DFT results

monoclinic C<sub>8</sub>H<sub>12</sub>CuN<sub>4</sub>O<sub>6</sub>V<sub>2</sub> (P2<sub>1</sub>/c, #14) by r2SCAN+rVV10 shifted to the HSE06 gap -> refractive index at long wavelengths 1.84, electronic permittivity 3.40, refractive index at 589 nm 1.89, birefringence at long wavelengths 0.142, birefringence at 589 nm 0.163, Abbe number 24
trigonal KAgHfF<sub>6</sub> (P312, #149) by r2SCAN shifted to the HSE06 gap -> refractive index at long wavelengths 1.44, electronic permittivity 2.09, refractive index at 589 nm 1.45, birefringence at long wavelengths 0.020, birefringence at 589 nm 0.021, Abbe number 80